Task: estimate the DFT-HSE06 result for MgK₂Se₂ (#72).
Answer: computed least direct gap 3.67 eV and computed band gap with spin-orbit coupling 3.40 eV

Task: estimate the DFT-HSE06 result for LaAlB₂O₆ (#148).
Answer: computed least direct gap 7.15 eV

Task: estimate the DFT-HSE06 result for In3Al11O18 (R32).
Answer: computed least direct gap 1.16 eV

Task: estimate the DFT-HSE06 result for Sn₄Au₄Th₃ (#121).
Answer: computed least direct gap 0.75 eV and computed band gap with spin-orbit coupling 0.30 eV

Task: estimate the DFT-HSE06 result for PaCa₂N₃ (#15).
Answer: computed least direct gap 3.02 eV and computed band gap with spin-orbit coupling 2.66 eV

Task: estimate the DFT-HSE06 result for Al₃HgLiSi₃O₁₂ (#173).
Answer: computed least direct gap 4.26 eV

Task: estimate the DFT-HSE06 result for Zn₄PS₂Br (#121).
Answer: computed least direct gap 2.80 eV and computed band gap with spin-orbit coupling 2.75 eV

Q: What does r2SCANh give for InPtBaKTe₄ (#140)?
A: The computed least direct gap is 1.69 eV, the computed band gap with spin-orbit coupling is 1.56 eV, the density is 6.27 g/cm³ and the energy above competing phases is 101 meV/atom.